Within r2SCAN+rVV10, monoclinic LiBaMg11 (C2/m) is found to have a theoretical Eg of 0.00 eV.

A neutral O vacancy in palmierite-type Ba3Nb2O8 (R-3m) was studied in r2SCAN meta-GGA, where its vacancy-induced change in total magnetic moment equals 0.00 μB.

orthorhombic BaNpO4(101) (Pbcm) was studied in r2SCAN meta-GGA, where its surface energy equals 0.83 J m-2.

Nb5Te4 (I4/m) was studied in r2SCAN+rVV10, where its ρ equals 8.23 g/cm3, its decomposition energy ΔEd (compound minus competing phases) equals 3 meV atom⁻¹, its cohesive energy per atom equals 5.34 eV per atom and its density of states at the Fermi energy equals 0.55 per eV per atom.

Sc4ZnS2 (Cmcm) was studied in r2SCAN meta-GGA, where its crystal elongation from the Wulff construction equals 1.16, its degree of flatness of the equilibrium particle shape equals 1.017, its Wulff area fraction of the main facet family equals 54 %, its area-weighted mean surface energy from the Wulff construction equals 1.07 J m-2, its energy of formation for a particle 5 nanometres in size equals -1.163 eV per atom and its sphericity Ψ of the equilibrium particle shape equals 0.90.

Ba8Sr8Ti15SiO48 (I4mm) was studied in r2SCANh, where its V/N equals 12.2 Å³/atom.

Within r2SCAN (on a learned potential's structures, which DFT didn't relax again where its forces were small, with any size correction from that potential's own relaxations), tetragonal Sn3O4 (P42/mbc) (ion: O, by: vacancy, directions: 1) is found to have a migration energy for vacancy-mediated O diffusion along the most favorable pathway of 0.90 eV.

Within r2SCAN meta-GGA, orthorhombic Ti3PtN(130) (Cmcm) (slab: large) is found to have a ΔE_F* (r2SCAN) of -2.55 eV.

Within r2SCANh, triclinic Y17Ir6SbO36 (P1) is found to have a total magnetic moment per atom of 0.00 μ_B/atom.

Within r2SCAN meta-GGA, hexagonal Zr2RuGa3(10-10) (P63/mmc) is found to have a vacuum work function of 3.63 eV.

orthorhombic KZnInSe3 (Cmcm) was studied in HSE06 hybrid DFT, where its theoretical Eg equals 1.75 eV.

Within G0W0 with spin-orbit coupling, defect chalcopyrite HgAl2Se4 is found to have a theoretical Eg of 2.81 eV.

Within r2SCAN+DMFT at 600 K with a fixed double counting, La2Co2Ge2C (C2/m) (double counting: fixed, kelvin: 600) is found to have a percentage of magnetic-ion-derived states at the poorer edge of the DMFT gap Eg, reported as 0 if Eg is zero or set by a wide band of 0.00 %.

triclinic ZnSb4(NH3)6S7(001) (P-1) was studied in band alignment in G0W0 (on r2SCAN's bands) (remark: from the mean of two faces 0.8 eV apart), where its G0W0 ionization potential equals 6.26 eV and its EA (G0W0) equals 3.33 eV.

Within r2SCAN, quasi-harmonic to first order, ZnAlAsS (R3m) is found to have a direction-averaged linear expansion coefficient αL(300 K) computed with the r2SCAN functional of 6.7 ppm/°C, a r²SCAN mean coefficient of linear thermal expansion (CLTE) between 300 and 1000 K of 7.6 ppm/°C, a thermodynamic Gruneisen parameter γth at T = 300 K from the r2SCAN meta-GGA of 0.86 and an αV BT (300 K, r²SCAN) of 1.48 MPa/K.

Within r2SCAN+rVV10, orthorhombic NiAu(CN)4 (Cmcm) is found to have a V/N of 16.3 Å³/atom.

tetragonal CaMo2O4 (I-4m2) was studied in HSE06 hybrid DFT, where its total magnetic moment per atom equals 0.00 μ_B/atom.

Within HSE06 hybrid DFT, rhombohedral ZnMnGe2O6 (R3) is found to have a V/N of 10.2 Å³/atom.

The (11-20) surface of ZnIn2SnO6 (R3) was studied in r2SCAN+rVV10 (remark: from the mean of two faces 0.4 eV apart; about 0.9 eV less on a face of like energy; a learned potential puts a cut that couldn't be used 0.26 J/m² lower), where its ionization potential (semilocal DFT) equals 7.80 eV and its electron affinity χ from a semilocal functional equals 5.92 eV.

Within HSE06 hybrid DFT, orthorhombic NdHoZr2O7 (Imma) (remark: 4f levels left out) is found to have a theoretical smallest valence-to-conduction band separation at the same k-point of 4.67 eV and a theoretical band-gap energy (incl. SOC) of 4.63 eV.

XeTe2O2F10 (P21/c) was studied in r2SCAN+rVV10, where its theoretical smallest valence-to-conduction band separation at the same k-point equals 3.20 eV.

hexagonal Pt3In2(10-11) (P63/mmc) was studied in r2SCAN meta-GGA, where its surface energy equals 1.27 J m-2.

Within HSE06 hybrid DFT, rhombohedral Ba3W2O9 (R-3c) is found to have a theoretical smallest valence-to-conduction band separation at the same k-point of 5.18 eV, a ρ of 7.31 g/cm3 and a decomposition energy ΔEd (compound minus competing phases) of 11 meV atom⁻¹.

Bi4Ti3O12 (Cc) was studied in HSE06 hybrid DFT, where its theoretical smallest valence-to-conduction band separation at the same k-point equals 3.92 eV and its theoretical band-gap energy (incl. SOC) equals 3.31 eV. When Bi4Ti3O12 (phase not stated) is measured, the band gap is 2.9 eV.